According to SOGGA, Mg₂Ge₃S₃Se₂ (space group No. 166) has a formation energy of -0.6 eV/atom.
At the hybrid DFT (HSE06) level, W₂Nb₂Ge₃Si₅ (space group No. 99) shows a formation energy of -0.3 eV/atom.
According to RPA@r2SCAN, Nb₄Pt (space group No. 12) has a formation energy of -0.2 eV/atom.
At the DFT (r2SCAN) level, Au₂Cu₂Sn (space group No. 107) shows a formation energy of 0.0 eV/atom.